Simulation summary

The (11-20) surface of Rh3Cu [P-6m2] (5.3 Å film) was studied in HSE06 hybrid DFT, where its density of states within about 0.2 eV of the Fermi level equals 0.748 states/eV per atom.

the YNiCuSi2(100) surface [#119] (11.8 Å thick) was studied in HSE06 hybrid DFT, where its density of states within about 0.2 eV of the Fermi level equals 0.393 states/eV per atom.

Within DFT (PBEsol), the In5Sn6(110) surface [#12] (5.4 Å thick) is found to have a density of states within about 0.2 eV of the Fermi level of 0.510 states/eV per atom.

Within HSE06 hybrid DFT, the (101) surface of TaCo4Al5 [P4/mmm] (5.6 Å film) is found to have a density of states within about 0.2 eV of the Fermi level of 0.420 states/eV per atom.